DFT results

Calculations on tetragonal Mo3Ta4 (I4/mmm, no. 139) with EAM (force field) (remark: without LO-TO splitting) yield a highest-frequency Γ mode without LO–TO splitting of 216 1/cm. With MACE-MPA-0 (machine-learned potential), we obtain for trigonal CaCu2O6Zn3 (P31m, no. 157) (remark: without LO-TO splitting) a highest-frequency Γ mode without LO–TO splitting of 458 1/cm. Calculations on orthorhombic Ru7Ti2 (Fmmm, no. 69) with SevenNet-l3i5 (machine-learned potential) (remark: without LO-TO splitting) yield a highest-frequency Γ mode without LO–TO splitting of 284 1/cm. Calculations on Ba3As2Si2 (Immm) with PET-OMat-S (machine-learned potential) (remark: without LO-TO splitting) yield a highest-frequency Γ mode without LO–TO splitting of 324 1/cm.